{"formula": "CrPt12Zn3", "sg": "No. 123", "case": "-1.5% isotropic strain within the (001) plane", "xc": "LDA (VWN)", "net magnetization [μB/atom]": 0.12}
{"formula": "GaBAl3O8", "sg": "No. 8", "xc": "DFT (PBEsol)", "remark": "doubtful: the average over energy may be far from the value at the Fermi level itself, and can even change the other way", "near-Fermi-level density of states (DOS, window half-width ≈ 0.4 eV) [states/eV per atom]": 0.413}